Calculated properties

silicon carbide [F-43m, No. 216], C vacancy at the Si-core 90° Shockley partial, Burgers vector 1/6⟨112⟩, line along ⟨110⟩, glide plane (111), core structure: glide set, with the double-period reconstruction, one defect per 12.3 Å of line
functional: HSE06 on r2SCAN geometries
remark: the same calculation in r2SCAN missed its lab check in Si
binding energy to the dislocation (positive if they attract, Fermi level 0.64 eV above the valence band): 1.30 eV
binding energy to the dislocation (positive if they attract, Fermi level 2.23 eV above the valence band): 2.52 eV

α-cristobalite SiO2(101) with 2.4 OSiMe3 and 2.4 OH per nm², band of the umbrella of CH3 bonded to Si (5 modes per cell) at the reacting site after the step O-H* + SiMe3(NMe2) → O-SiMe3* + HNMe2, 1.6 nm² cell
functional: PBEsol
remark: not checked against measurements; one of several forms of this termination; the product may have lower forms; rough, from few k-points
infrared intensity (per cell, summed over both in-plane directions): 190 km/mol

polar Pca2₁ phase of Hf0.5Zr0.5O2 with 3.12 cat.% La and H on 1.56% of anion sites, unstressed, one Zr16Hf15LaO63H special quasi-random structure, single-domain, long axis labelled 1, positive 3 along the polarization relative to the fluorite parent phase
functional: PBEsol
remark: not checked against measurements
elastic constant C11: 363 GPa
elastic constant C22: 376 GPa
elastic constant C33: 365 GPa
elastic constant C23: 127 GPa
elastic constant C13: 113 GPa
elastic constant C12: 146 GPa

niobium disilicide [P6222, No. 180], decohesion between adjacent (0001) planes, C40-type, cleavage between two mixed Nb–Si planes spaced 2.19 Å apart
functional: PBEsol on rescaled r2SCAN geometries
remark: not checked against measurements; may be of another magnetic state
relaxed work of separation (both faces together, in the 1×1 cell): 5.03 J/m²
rigid work of separation (both faces together, unrelaxed): 5.15 J/m²
peak traction (in rigid separation, estimated at r2SCAN's peak opening): 38.0 GPa

hafnium [P63/mmc, No. 194], boron diffusing interstitially, highest saddle point for diffusion in the (001) plane, B coordinated by 6 Hf
functional: r2SCAN
remark: rough, from a coarse k-mesh
relaxation volume: 9.8 Å³

monoclinic hafnia [P21/c, No. 14], hafnium-site cobalt (CoHf), 1 × 10^20 defects per cm^3, each with charge -2 and 3 unpaired electrons, no phonon scattering by free carriers
functional: PBEsol (partly with r2SCAN force constants) + T-matrix and Boltzmann transport
remark: the same calculation in r2SCAN missed its lab check on dopants that give free carriers; leaves out scattering by the defect's spin or reorientation; the host's anharmonic force constants fit less well than usual
mean phonon-defect scattering rate from the mass change alone (1.5 THz): 0.50 ns⁻¹
mean phonon-defect scattering rate from the mass change alone (2 THz): 1.6 ns⁻¹
mean phonon-defect scattering rate from the mass change alone (3 THz): 9.4 ns⁻¹
mean phonon-defect scattering rate from the mass change alone (4 THz): 34 ns⁻¹
mean phonon-defect scattering rate from the mass change alone (6 THz): 48 ns⁻¹
mean phonon-defect scattering rate from the mass change alone (8 THz): 39 ns⁻¹

amorphous 5:1:6 indium-gallium-zinc oxide, Zn atom (bonded to 4 O; 2.04 Å from the defect) at an O vacancy (charge 0; the missing O was bonded to 2 In and 2 Zn; nearest metals In at 1.8 Å, In at 1.9 Å, Zn at 2.0 Å, Zn at 2.6 Å and Ga at 3.7 Å)
functional: HSE06 on r2SCAN geometries
remark: such values missed their lab check; a learned potential made the glass
quadrupole coupling C_Q of ⁶⁷Zn: -24.4 MHz

the gas-phase ligand exchange RuCl2(CO)3 + SiH3N(CH3)2 → Ru(N(CH3)2)Cl(CO)3 + SiH3Cl
functional: CCSD(T)//ωB97X-D3(BJ)
remark: not checked against measurements
reaction enthalpy at 298 K: -22.0 kJ/mol